First-principles data

Task: estimate the r2SCAN+rVV10//rev-vdW-DF2 result for N2H4* → NH2NH* + H* on Rh(111) already carrying 11.9 × 10¹⁴ F adatoms/cm² (supercell area of 1.01 nm²) (remark: the same calculation in rev-vdW-DF2 missed its lab check on clean surfaces' barriers; a lower path, on which other bonds change too, may exist; the slab's lower magnetic state isn't used).
Answer: activation barrier from the adsorbed reactant 2.47 eV, reverse activation barrier from the separately adsorbed products 1.22 eV and energy of the transition state less that on the clean surface, both relative to the gas -0.16 eV

Q: What does HSE06 on r2SCAN geometries give for an O atom (bonded to 2 Ga and 2 Zn; 3.17 Å from the defect) at an O vacancy with one H 2.2 Å away (charge -1; as H on metal; the missing O was bonded to 2 Ga and 1 Zn; the metals nearest to the vacant site are Ga at 1.6 Å, Ga at 1.6 Å, Zn at 2.1 Å, Ga at 3.2 Å and Zn at 3.4 Å) in amorphous InGaZnO4 (cooled at 3 K/ps) (remark: such values missed their lab check; a learned potential made the glass; metals trap two of the electrons, and in HSE06 such forms are almost never as stable as charge +1)?
A: The quadrupole coupling C_Q of ¹⁷O is 3.18 MHz.

Task: estimate the r2SCAN molecular dynamics result for one impact of a neutral 50 eV Ar atom on pristine amorphous Al2O3 surface (normal impact, in-plane distance from the aim point 0.83 Å for O (depth 1.5 Å) and 1.21 Å for Al (depth 1.9 Å), sample at 0 K, depths referenced to the topmost host atom, negative outward) (remark: one trajectory, not a mean; a learned potential made the glass).
Answer: depth of the projectile (at 0.8 fs) -1.77 Å, depth of the projectile (at 5 fs) -1.12 Å, depth of the projectile (at 9.2 fs) -0.48 Å, depth of the projectile (at 13.5 fs) 0.15 Å, depth of the projectile (at 17.1 fs) 0.60 Å and depth of the projectile (at 19.1 fs) 0.82 Å

Q: What does r2SCAN molecular dynamics give for one impact of a neutral 5 eV H atom on amorphous SiO2 grafted with 4.1 Si-CH3 per nm² (normal incidence, aimed 0.1 Å from the highest Si atom, on a line passing 1.28 Å from H 1.7 Å above the top and 1.40 Å from C 0.8 Å above the top, slab at 0 K, depth measured below the host's highest atom, negative above it) (remark: one trajectory, not a mean; a learned potential made the glass)?
A: The kinetic energy of the projectile (at 13.6 fs) is 0.79 eV, the kinetic energy of the projectile (at 14.1 fs) is 1.09 eV, the kinetic energy of the projectile (at 16.9 fs) is 3.74 eV, the kinetic energy of the projectile (at 19.2 fs) is 4.34 eV and the kinetic energy of the projectile (at 21.4 fs) is 4.47 eV.

Q: What does rev-vdW-DF2 give for the reaction HCOOH* → HCO* + OH* on Ru(10-15) precovered with 2.2 tmm per nm² (1.35 nm² cell, tmm: trimethylenemethane) (remark: this method missed its lab check on clean surfaces' barriers; the layer has a lower arrangement that the search missed; counts from the reactant's rearranged layer; the search may have missed a lower arrangement of the layer; any barrier to entering the layer is left out)?
A: The energy of the transition state relative to the gas-phase reactant is -0.72 eV.

Q: What does HSE06-D3(BJ)//r2SCAN+rVV10 give for the reaction Hf* + 4 Cl* + 2 PF3(g) → Hf vacancy + HfCl4(PF3)2(g) at a top Hf atom (originally bonded to 4 O and 3 Cl) on Cl-terminated (-111) surface of monoclinic HfO2 with 9.2 Cl atoms per nm² (1.31 nm² supercell) (remark: not checked against measurements; includes the strain of a crowded layer; may include a rearrangement of the surface)?
A: The overall reaction energy per atom removed is 1.32 eV.

Q: What does r2SCAN+rVV10 give for a gallium dangling bond back-bonded to three nitrogen atoms near the interface of Si3N4 on polar GaN faces (0.6 Å into the GaN from interface 1, the Ga face, (0001), of GaN against Si3N4, total charge 0, reaction: Ga-H + HF → Ga-F + H2) (remark: one path at one site in one model; not checked against measurements)?
A: The reaction energy from separated reactants to separated products is -1.17 eV.

Task: estimate the ωB97M-V//r2SCAN+rVV10 result for the ligand transfer O* + BF3 → O-BF2* + F*, which hands F to a top Zn atom (originally bonded to 3 O) on clean wurtzite ZnO(10-10) surface (1.34 nm² supercell) (remark: not checked against measurements; a higher saddle may lie on the way; the saddle covers only a later part of the step).
Answer: transition-state energy (relative to the separated reactants) -1.46 eV

Q: What does r2SCAN + T-matrix give for the Ge_Zr defect in baddeleyite (ZrO2) (charge state q = 0) (remark: not checked against measurements; the host's anharmonic force constants fit less well than usual)?
A: The lowest resonant phonon-scattering frequency (sharp or broad, from the scattering phase shifts) is 8.2 THz.

Task: estimate the r²SCAN result for an O atom (bonded to 1 In and 2 Ga; 2.74 Å from the defect) at an O vacancy holding two H (charge 0; as two H on metals; the missing O was bonded to 1 In and 2 Ga; nearest metals Ga at 1.8 Å, In at 2.2 Å, Ga at 2.4 Å, Ga at 3.4 Å and Ga at 3.8 Å) in amorphous oxide with a metal composition of In:Ga:Zn = 2:3:1 (remark: such values missed their lab check; a learned potential made the glass; the sign means little, as η is near 1).
Answer: quadrupole coupling C_Q of ¹⁷O 4.36 MHz and field-gradient asymmetry η 0.90

Q: What does RPBE ΔSCF on r2SCAN+rVV10 geometries give for a surface Ir atom (bonded to O and 9 Ir, and to Br of the adsorbate; 1.1 Å below the adsorbate-free surface's top heavy atom) beside intact adsorbed SiBr4 on Ir(111)-(2×2)-O (θ = 1/4, fcc sites) (areal coverage of 0.98 per square nanometer) (remark: its lab check passed, but had no case like this; at best metastable, as a reacted form is lower)?
A: The core-level Ir 4f7/2 binding energy (from the Fermi level, calibrated to one measured line) is 60.75 eV and the core-level Ir 4f7/2 binding-energy shift (relative to the substrate's own line) is -0.06 eV.

Task: estimate the r2SCAN+rVV10 result for a C atom (bonded to 3 H and C) of intact adsorbed EtOH on bare Si(111), with adatoms and rest atoms (2×2) (coverage 0.65 per nm²) (remark: the real surface's full reconstruction is left out).
Answer: bond length C-H 1.09 Å, bond length C-C 1.50 Å and height above the adsorbate-free surface's top heavy atom 2.7 Å

Q: What does r2SCAN+rVV10 in VASP give for acetylacetone (enol) adsorbed on GaN(0001), with three Cl for every four top Ga atoms (non-dissociative adsorption, θ = 0.95 nm⁻²) (remark: not checked against measurements; the slab has an unscreened polarization field)?
A: The adsorption energy (negative if bound) is -0.48 eV.

Task: estimate the r2SCAN on r2SCAN+rVV10 geometries result for a surface Mo atom (bonded to 10 Mo, and to Ti and I of the adsorbate; level with the adsorbate-free surface's top heavy atom; one of 4 alike) beside reacted TiI4 (split into I3Ti (on Mo) and I (on Mo)) on bare Mo(110) surface (areal coverage of 0.89 per square nanometer) (remark: other products may be lower).
Answer: Bader charge of Mo (ground state) -0.01 e, Bader charge of Mo (with the core hole, counting its charge) -0.46 e and range of the initial-state Mo 3d5/2 shifts over the like atoms (highest less lowest) 0.26 eV

Q: What does r2SCAN + one-dimensional multiphonon theory with HSE06 coupling give for Ta on Hf's site in HfZrO4 (space group Pc) (net spin 1 μB at charge -2 and 0 μB at charge -3) (remark: one charge is never the lowest (negative U); a lower electronic state was found; the carrier changes its orbital on the way; such values missed their lab check badly, and real capture can be far faster)?
A: The direct multiphonon capture cross-section at 300 K (electron capture at charge -2) is 4.7e-21 cm².

Q: What does RPBE//r2SCAN+rVV10 give for the reaction O-H* + Zr(NMe2)4 → O-Zr(NMe2)3* + HNMe2 (first ligand exchange) on hydroxylated anatase TiO2(001) with 4.7×10¹⁴ cm⁻² terminal OH groups (1.28 nm² supercell) (remark: not checked against measurements)?
A: The reaction energy (from the separated reactants to the separated products, at the best site found) is 1.00 eV.

Q: What does rev-vdW-DF2//r2SCAN+rVV10 give for the reaction AlMe2(OiPr) → AlMe(OiPr)* + Me* (dissociative adsorption) on bare Co(0001) (0.84 nm² cell) (remark: r2SCAN+rVV10 missed its lab check on barriers; a higher saddle may lie on the way; the saddle covers only a later part of the step)?
A: The activation barrier (from the start of the path) is -0.01 eV and the transition-state energy (relative to the separated reactants) is -1.74 eV.

Task: estimate the r2SCAN-D4/SMD//B3LYP-D4 result for aqueous F⁻/NH4⁺ cleavage of the Ge–Ge bond in Ge(GeH3)2(OH)–GeH3, a cluster model for germanium (1 M pre-complexed etchant, +3 explicit H2O, direct reaction, no adduct formed) (remark: this method missed its lab check; the change with temperature is unreliable; ωB97M-V's barriers for Ge and SiGe are far above those from measured etch rates).
Answer: log10 of the Eyring rate per bond in s⁻¹ (80 °C, 1 mol/L of preassociated etchant) -6.3

Task: estimate the HSE result for the N_O–Al_Si pair in Si2N2O (space group Cmc21) (lowest formation energy configuration for each q) (remark: the pair may not be bound; the supercell may bias an open shell's anisotropy; not checked against measurements).
Answer: transition level above the valence band top at a hydrostatic volume change of -1.5% (0/-1) 1.482 eV, transition level above the valence band top at a hydrostatic volume change of +1.5% (0/-1) 1.461 eV, transition level above the valence band top at -2% biaxial strain in the (001) plane (0/-1) 1.578 eV, transition level above the valence band top at +2% biaxial strain in the (001) plane (0/-1) 1.437 eV, transition level above the valence band top at -1% strain under uniaxial stress along [100] (0/-1) 1.508 eV and transition level above the valence band top at +1% strain under uniaxial stress along [100] (0/-1) 1.423 eV

Task: estimate the r2SCAN+rVV10 result for an adsorbed indium cluster of 4 atoms on clean GaAs(110) (most stable flat-lying geometry) (remark: the flat form isn't level).
Answer: shortest In-In distance within the cluster 2.99 Å, shortest distance to a surface Ga atom 2.79 Å, net Bader charge on the cluster 1.16 e, net Hirshfeld spin moment on the cluster 0.0 μB and adhesion energy against the free cluster frozen in this shape (positive if bound) 5.27 eV

Q: What does HSE give for the N_C–Be_Si pair in 4H-SiC (4H polytype, charge 0, spin 1/2, on the hexagonal site of C and the hexagonal site of Si, about Cs symmetry, nucleus: Be with 2 C at 1.81 to 1.82 Å and 1 N at 1.89 Å, part of the defect, 2.22 Å from the atom with the most spin) (remark: the sign means little, as η is near 1)?
A: The quadrupole coupling eQVzz/h of ⁹Be is 1.34 MHz and the field-gradient asymmetry η is 0.93.

Task: estimate the PBEsol on HSE06 geometries result for the Si_In–Mo_In pair in c-In2O3 (charge +2, spin 1, on the In site with 6 O at a mean 2.19 Å and the In site with 6 O at a mean 2.19 Å, about C1 symmetry, nucleus: In with 6 O at 2.15 to 2.37 Å, 3.3 Å from the atom with the most spin).
Answer: quadrupole coupling eQVzz/h of ¹¹⁵In 190 MHz and net spin on the atom (in its Voronoi cell) 0.022 electrons

Q: What does r²SCAN give for rhodium interstitial migration in Ta (space group Im-3m) (remark: not checked against measurements)?
A: The solution energy at the highest saddle (against bulk Rh) is 2.66 eV.

Task: estimate the TASK result for interstitial H near the interface of GeO2 on Ge(110) (4.8 Å into the amorphous GeO2 from interface 2, bonded to 1 O at charge +1, bonded to 1 O at charge -1) (remark: one site in one model; a metastable level in HSE06; the H stays a proton, with its electrons on the stack's own atoms; its depth differs with its charge; the same calculation in HSE06 missed its lab check).
Answer: transition level above valence band of Ge (0/-1) 0.48 eV

Q: What does RPBE//rev-vdW-DF2 give for the reaction SiH2Cl2* → SiHCl2* + H* on Si-terminated TaSi2(10-12) precovered with 7.9 CH3O per nm² (1.53 nm² cell) (remark: the layer has a lower arrangement that the search missed; the surface itself rearranges; counts from the reactant's rearranged layer; the top may be too high, as its layer is in a higher form than the reactant's; the search may have missed a lower arrangement of the layer; may include a further rebuilding of the surface; the barrier may be too low, as DFT didn't follow the whole path; it binds differently on the clean surface)?
A: The energy of the transition state less that on the clean surface, both relative to the gas is 2.21 eV.

Task: estimate the ωB97M-V/SMD//B3LYP-D4 result for the aqueous cleavage of the Si-Br bond of Si(SiH3)3-Br (a cluster model of silicon after a halogen's etch) by F⁻ (2 further explicit waters, etchant at 1 mol/L, associative path) (remark: this method missed its lab check).
Answer: Gibbs energy of the reactant complex relative to the separated reactants (25 °C) 26.1 kJ/mol, Gibbs energy of the intermediate relative to the separated reactants (adduct, 25 °C) -52.1 kJ/mol and Gibbs energy of the product complex relative to the separated reactants (25 °C) -60.2 kJ/mol

Q: What does r2SCAN on r2SCAN+rVV10 geometries give for an isolated slab of 6 cation layers cleaved from bulk rutile TiO2 (P42/mnm) along the (110) plane (2×1 cell, bare, 2 In and 1 V_O per 38 Å² cell with In substituted for Ti, dopants in the middle layers) (remark: not checked against measurements)?
A: The solution energy (taking up bixbyite In2O3 and giving off rutile TiO2) is 1.310 eV per In and the magnitude of the change on doping in the vacuum-level step is 0.23 eV.

Task: estimate the r2SCAN+rVV10 result for the ligand transfer F* + AlCl(CH3)2 → Cl* + AlF(CH3)2, which hands Cl to a top Pb atom (originally bonded to 7 F) on (111)-oriented β-PbF2 surface (1.35 nm² supercell) (remark: may include a rearrangement of the surface).
Answer: Cl-Pb distance in the product between the atoms that were meant to bond 3.07 Å

Q: What does DD-r2SCAN give for the V_Si defect in zircon (ZrSiO4) (net spin moment: 0 μB for charge -2, 1 μB for charge -3, metastable defect configuration for charge -2) (remark: one charge is never the lowest (negative U); a lower electronic state was found; one vibration describes it poorly; such values missed their lab check)?
A: The Huang Rhys factor (charge -2, from the geometry of charge -3) is 54, the effective phonon energy (charge -2, along the -2/-3 configuration coordinate) is 45 meV, the Huang Rhys factor (charge -3, from the geometry of charge -2) is 130 and the effective phonon energy (charge -3, along the -2/-3 configuration coordinate) is 37 meV.

Task: estimate the rev-vdW-DF2 result for the sublimation Ti2(thd)2(OiPr)6(s) → Ti2(thd)2(OiPr)6(g) (molecular crystal, sp. gr. P-1, primitive cell with 1 formula unit, packing borrowed from the Hf analogue (hypothetical), fully ordered model of a disordered crystal) (remark: this method missed its lab check on differences between like compounds; probably too high, as the crystal has no thermal expansion or disorder; a very soft mode may overstate the entropy and pressure).
Answer: sublimation entropy at 298 K and 1 bar 306 J/(mol K)

Q: What does RPBE//r2SCAN+rVV10 give for the etch reaction NiO(s) + 2 HCl(g) + 2 CO(g) → NiCl2(CO)2(g) + H2O(g) of bulk NiO (space group Fm-3m) (remark: only r2SCAN+rVV10 has a lab check's verdict)?
A: The overall reaction energy per atom removed is -2.04 eV.

Task: estimate the r2SCAN on HSE06 geometries result for the V_O–Ca_Ga pair in β-Ga2O3 (space group C2/m) (charge +3, spin 1, on the Ga site with 4 O at a mean 1.84 Å and the O site with 3 Ga at a mean 1.91 Å, about C1 symmetry, nucleus: Ga with 4 O at 1.82 to 1.86 Å, 3.38 Å from the atom with the most spin) (remark: the isotropic part lacks core polarization; in a test radical the isotropic part was over 25% off the all-electron value).
Answer: isotropic ⁶⁹Ga hyperfine coupling a -10.4 MHz and axial ⁶⁹Ga hyperfine coupling b (A∥ = a + 2b) 0.30 MHz